Calculated properties

Within hybrid DFT (HSE06), an iron dopant on a gallium site complexed with hydrogen at an interstitial site in beta-gallium oxide (C2/m, No. 12) (Ga site with 6 O ligands, mean bond length 2.00 Å, net spin moment 4 μB when the charge is +2 and 5 μB when it is +1) (remark: the pair isn't bound at some charges) is found to have a (2+/+) defect level above the top of the valence band of 0.32 eV and a (2+/+) defect level below the bottom of the conduction band of 3.89 eV.

Within DFT (r2SCAN), a tantalum dopant on a hafnium site complexed with hydrogen at an interstitial site in ordered Hf0.5Zr0.5O2 (Pc, No. 7) (spin state with total moment 1 μB for defect charge -1 and 0 μB for defect charge -2, metastable form of the defect at charge -1) (remark: this method missed its lab check) is found to have a (-/2-) defect level above the top of the valence band of 3.89 eV and a (-/2-) defect level below the bottom of the conduction band of 0.57 eV.

Within r2SCAN with HSE06 band edges, a lead dopant on a magnesium site in magnesium aluminate spinel (remark: spin-orbit coupling matters here, and is left out; the host's gap may be too narrow) is found to have a (2+/+) defect level above the top of the valence band of 2.56 eV, a (2+/+) defect level below the bottom of the conduction band of 4.62 eV, a (+/0) defect level above the top of the valence band of 3.40 eV and a donor ionization energy (+/0) of 3.79 eV.

Within hybrid DFT (HSE06), Ag on Ga's site in Ga7AlAs8 (F-43m) (an ordered alloy, on the 24g site with 4 As neighbours at a mean 2.46 Å) (remark: spin-orbit coupling matters here, and is left out; may be too deep; less sure for a partly filled d or f shell) is found to have an acceptor ionization energy (0/-) of 0.34 eV, a (0/-) defect level below the bottom of the conduction band of 1.14 eV, a (-/2-) defect level above the top of the valence band of 0.77 eV and a (-/2-) defect level below the bottom of the conduction band of 0.71 eV.

Within DD-r2SCAN, a lutetium dopant on a hafnium site complexed with a tin dopant on a hafnium site in baddeleyite-type hafnium oxide (most favourable atomic arrangement for each defect charge) (remark: not checked against measurements) is found to have a (+/0) defect level above the top of the valence band of 0.80 eV, a pressure coefficient of the (+1/0) charge transition level with respect to the valence band edge of -3 meV/GPa and a pressure coefficient of E_C − ε(+1/0) of 11 meV/GPa.

Within DFT (r2SCAN), gallium on the phosphorus site in zinc blende gallium phosphide (F-43m, No. 216) (net magnetization 3 μB (q = +1), 2 μB (q = 0)) (remark: the spin is unsure; this method missed its lab check) is found to have a (+/0) defect level above the top of the valence band of 0.19 eV and a donor ionization energy (+/0) of 1.66 eV.

Cu on Y's site in cubic Y2O3 (Ia-3) (on the Y site with 6 O neighbours at a mean 2.28 Å, net spin 1 μB at charge +1 and 2 μB at charge 0, in a metastable form at charge 0) was studied in HISS (remark: this method missed its lab check), where its (+/0) defect level above the top of the valence band equals 1.30 eV and its donor ionization energy (+/0) equals 5.12 eV.

Within DFT (r2SCAN), a nitrogen dopant on an oxygen site complexed with a niobium dopant on a zirconium site in monoclinic zirconia (most favourable atomic arrangement for each defect charge) (remark: its two charges lie on unlike sites or axes; not checked against measurements) is found to have an acceptor ionization energy (0/-) of 3.65 eV, a pressure coefficient of the (0/-1) charge transition level with respect to the valence band edge of 25 meV/GPa and a pressure coefficient of E_C − ε(0/-1) of -24 meV/GPa.

A palladium dopant on a gallium site in zinc blende gallium arsenide (most favourable atomic arrangement for each defect charge) was studied in hybrid DFT (HSE06) (remark: the spin is unsure), where its (+/0) defect level above the top of the valence band equals 0.06 eV, its pressure coefficient of the (+1/0) charge transition level with respect to the valence band edge equals 0 meV/GPa and its pressure coefficient of E_C − ε(+1/0) equals 117 meV/GPa.

Within G0W0 from r2SCAN + r2SCAN+rVV10 relaxation energies, a rhodium dopant on a gallium site in cubic gallium antimonide (remark: an unsure finite-size correction; spin-orbit coupling matters here, and is left out; less sure for a partly filled d or f shell; a lower state may be missing; not converged with the cell's size; not checked against measurements) is found to have an acceptor ionization energy (0/-) of 0.61 eV.

An arsenic dopant on a silicon site complexed with a silicon vacancy defect in 4H-silicon carbide (h and k Si sites, moment 3 μB for q = 0 and 2 μB for q = -1, metastable structure for q = -1) was studied in hybrid DFT (HSE06) (remark: the same atoms are lower as another defect; the spin is unsure), where its acceptor ionization energy (0/-) equals 1.90 eV and its (0/-) defect level below the bottom of the conduction band equals 1.24 eV.

Ru on Ce's site in ceria (CeO2) (Fm-3m) was studied in hybrid DFT (HSE06) (remark: not converged with the cell's size; less sure for a partly filled d or f shell; r2SCAN misplaces the host's 4f levels; a charge may not be stable; the host's gap may be too narrow), where its (2-/3-) defect level above the top of the valence band equals 3.22 eV and its (2-/3-) defect level below the bottom of the conduction band equals 0.40 eV.

an excess Ga atom in non-crystalline Y2O3 (cell average, taking the minimum-energy configuration from each cell) was studied in DD-PBE0 on r2SCAN geometries (remark: not checked against measurements; a learned potential made the glass), where its (+/0) defect level above the top of the valence band equals 4.79 eV.

Within r2SCAN with HSE06 band edges, a hafnium dopant on a niobium site in B-niobium pentoxide (remark: spin-orbit coupling matters here, and is left out; less sure for a partly filled d or f shell; the host's gap is unsure; this method missed its lab check) is found to have a (+/-) defect level above the top of the valence band of 1.09 eV and a (+/-) defect level below the bottom of the conduction band of 2.97 eV.

A tantalum dopant on an aluminum site in ordered Ga0.5Al0.5Sb (P-4m2, No. 115) (atomically ordered alloy) was studied in r2SCAN+rVV10 with HSE06 band edges (remark: spin-orbit coupling matters here, and is left out; less sure for a partly filled d or f shell), where its (+/0) defect level above the top of the valence band equals 0.29 eV and its donor ionization energy (+/0) equals 0.80 eV.

Within DFT (r2SCAN), Zn on Si's site next to interstitial Cu in diamond cubic Si (Fd-3m) (net spin 1 μB at charge 0 and 0 μB at charge -1) (remark: this method missed its lab check) is found to have an acceptor ionization energy (0/-) of 0.22 eV and a (0/-) defect level below the bottom of the conduction band of 0.56 eV.

Within G0W0 from r2SCAN + r2SCAN relaxation energies, a copper dopant on a zinc site in ordered Mg0.5Zn0.5O (Pmc21, No. 26) (atomically ordered alloy) (remark: less sure for a partly filled d or f shell; the host's gap may be too narrow; a doubtful quasiparticle; not converged with the cell's size; not checked against measurements) is found to have an acceptor ionization energy (0/-) of 4.65 eV.

Within r2SCAN+rVV10 with HSE06 band edges, a palladium dopant on a hafnium site in CdI2-type hafnium disulfide (remark: less sure for a partly filled d or f shell; a charge may not be stable; a lower state may be missing) is found to have a (-/2-) defect level above the top of the valence band of 1.56 eV and a (-/2-) defect level below the bottom of the conduction band of 0.29 eV.

Within r2SCAN with HSE06 band edges + a polaron self-interaction correction, a sodium dopant on a zirconium site in zircon-type ZrSiO4 (remark: an unsure finite-size correction; a charge may not be stable; the host's gap may be too narrow; the carriers probably lie mostly on the host's atoms) is found to have a (2-/3-) defect level above the top of the valence band of 1.91 eV and a (2-/3-) defect level below the bottom of the conduction band of 4.54 eV.

Ca on Si's site in Si2CN4 (Aea2) was studied in hybrid DFT (HSE06) (remark: a charge may not be stable; the host's gap may be too narrow), where its (+/0) defect level above the top of the valence band equals 1.04 eV, its donor ionization energy (+/0) equals 4.74 eV, its acceptor ionization energy (0/-) equals 1.24 eV and its (0/-) defect level below the bottom of the conduction band equals 4.54 eV.

Within DD-r2SCAN, a tellurium dopant on an oxygen site in α-alumina (R-3c, No. 167) (net magnetization 0 μB (q = +2), 1 μB (q = +1)) is found to have a (2+/+) defect level above the top of the valence band of 4.49 eV and a (2+/+) defect level below the bottom of the conduction band of 5.66 eV.

An osmium dopant on an aluminum site in w-aluminum nitride (net magnetization 1 μB (q = +2), 0 μB (q = +1)) was studied in DD-r2SCAN, where its (2+/+) defect level above the top of the valence band equals 1.82 eV and its (2+/+) defect level below the bottom of the conduction band equals 4.83 eV.

A vanadium dopant on a lead site in tetragonal perovskite lead titanate was studied in r2SCAN with HSE06 band edges (remark: less sure for a partly filled d or f shell; the host's gap is unsure; this method missed its lab check), where its (3+/+) defect level above the top of the valence band equals 1.26 eV, its (3+/+) defect level below the bottom of the conduction band equals 1.79 eV, its (+/0) defect level above the top of the valence band equals 2.38 eV and its donor ionization energy (+/0) equals 0.68 eV.